Calculated properties

wurtzite GaN (P6₃mc), beryllium substitutional on gallium (Be_Ga), charge -1, C3v symmetry, atom: the defect's Be, with 4 N as neighbours
functional: r2SCAN
on-site force constant along the stiffest axis (all other atoms fixed): 9.74 eV/Å²
on-site force constant along the intermediate principal axis (all other atoms fixed): 9.59 eV/Å²
self-force constant along the softest principal axis with the rest of the lattice frozen: 9.36 eV/Å²

4H-SiC, beryllium-phosphorus pair (Be_Si–P_Si), 4H polytype, charge 0, C1 symmetry, atom: the defect's Be, with 4 C as neighbours
functional: r2SCAN
on-site force constant along the stiffest axis (all other atoms fixed): 12.6 eV/Å²
on-site force constant along the intermediate principal axis (all other atoms fixed): 10.9 eV/Å²
self-force constant along the softest principal axis with the rest of the lattice frozen: 5.07 eV/Å²